Within HSE, trisodium niobate (space group #217) is found to have a calculated band gap of 5.8 eV.
Within GGA-PBE, Bi₂CuTiCs (space group #119) is found to have a calculated band gap of 0.2 eV.
Within r²SCAN+rVV10, silver(I) metaphosphate (space group #19) is found to have a calculated band gap of 2.6 eV.
Within HSE, PrNaCl₄ (space group #143) (remark: 4f levels left out) is found to have a calculated band gap of 5.8 eV.
Ruddlesden–Popper Nb₂SrLi₂O₇ (space group #139) was studied in r²SCAN, where its calculated band gap equals 2.0 eV.
RbBrF (space group #139) was studied in r²SCAN, where its calculated band gap equals 2.6 eV.
Within r²SCAN+rVV10, KIBr₂Cl₂ (space group #11) is found to have a calculated band gap of 1.9 eV.
Within r²SCAN, PbAuAc (space group #186) is found to have a calculated band gap of 0.0 eV.